DFT results

DFT-PBEsol gives the (100) surface of PuRu2Si2 (space group I4/mmm) (4.1 Å film) a work function of 4.48 eV.
hybrid DFT (HSE06) predicts that the (001) surface of Sc3BiTe2 (space group Immm) (6.2 Å film) has a computed energy band gap of 0.00 eV.
N12 predicts that Zn substituting for Ga in Hf2GaC (space group P63/mmc) (1 in every 8 substituted) has a DOS within ~0.4 eV of EF of 0.384 states/eV per atom.
DFT (LDA) gives Zr3Mo3N4 (space group R32) a DOS within ~0.4 eV of EF of 0.516 states/eV per atom.
DFT (r2SCAN) predicts that HfCo4Ga3 (space group P4/mmm) has an a of 4.045 Å and a c-axis length of 6.051 Å.
PET-MAD-S 1.6 (machine-learned potential) predicts that a neutral Ga interstitial in Ba8ZnGa2 (space group P-1) (33-atom cell, from the pure elements) has a formation enthalpy of -0.72 eV.
DFT-PBEsol predicts that a neutral Te antisite on the Se site (site 2 of 4) in a sheet of Hf2PtSe4Te2 (supercell size: 27 atoms) has a valence band maximum below the vacuum level of 4.59 eV.
hybrid DFT (HSE06) predicts that Co5Ga4Al (space group P4/mmm) has a DOS within ~0.2 eV of EF of 0.252 states/eV per atom.
DFT (r2SCAN) predicts that a neutral O interstitial in Zr3ZnIn2 (space group P4/mmm) (24-atom cell) has a largest displacement magnitude among host-lattice atoms of 0.248 Å.
DFT-PBEsol predicts that substitutional Ni in α-Ti (1 in every 36 substituted) has a DOS within ~0.4 eV of EF of 1.300 states/eV per atom.
DFT (r2SCAN) predicts that CoNi5Al9 (space group R3) has a mean atomic volume of 13.5 Å3/atom.
DFT (r2SCAN) gives a slab model of the (101) surface of RhSn2 (~11 Å thick, outermost Sn replaced by Ga) a work function of 4.60 eV.
DFT-PBEsol predicts that the (100) surface of MgBeZn2O4 (space group I-42m) (11.0 Å film) has a conduction band minimum below the vacuum level of 5.43 eV.
DFT (LDA) predicts that a neutral vacancy on the In sublattice in Ni6In2BiSb (space group P-6m2) (supercell size: 30 atoms) has a DOS within ~0.4 eV of EF of 0.762 states/eV per atom.
DFT (r2SCAN) predicts that CoTeBr (space group C2/m) (remark: doubtful) has a harmonic mean of the directional hole effective masses of 1.580 m₀.
hybrid DFT (HSE06) predicts that Ga4Al2N3As3 (space group R3) (remark: doubtful: it includes the strain energy of another functional's geometry) has a formation energy of -0.32 eV per atom.
DFT (r2SCAN) predicts that Ge substituting for Al in B2 PdAl (space group Pm-3m) (1 in every 16 substituted) has an energy of substitution of 1.68 eV.
MACE-MPA-0 (machine-learned potential) predicts that Ta3VMn2Os2 (space group I4mm) has a vt (polycrystal) of 2.531 km s⁻¹ and a θD^el of 345.5 K.
HISS gives the μ-Nb6Ni7(10-11) surface (8.2 Å slab) (remark: doubtful: it includes the strain energy of another functional's geometry) a specific surface energy of 2.76 J/m^2.
HISS gives Pb3Sn3S2Se4 (space group P-3m1) (remark: doubtful: the gap is so narrow that the bands may be inverted) an electron band mass of 0.12 m₀.
DFT-PBEsol predicts that the (100) surface of SrPtZn (space group P4/nmm) (6.5 Å film) has a work function of 3.40 eV.
hybrid DFT (HSE06) gives Mg substituting for Ni in awaruite (Ni3Fe) (1 in every 24 substituted) a DOS within ~0.4 eV of EF of 0.216 states/eV per atom, a spin polarization around the Fermi energy of 2.37 % and a largest local spin magnetic moment μ_spin of 3.508 μ_B.
MACE-MPA-0 (machine-learned potential) gives Zr8N3O2 (space group C2/m) a formation energy of -1.66 eV per atom.
HSEsol gives a slab model of the (100) surface of CsRbCaCl4 (~8 Å thick, outermost Ca replaced by Cd) a valence band maximum below the vacuum level of 6.80 eV.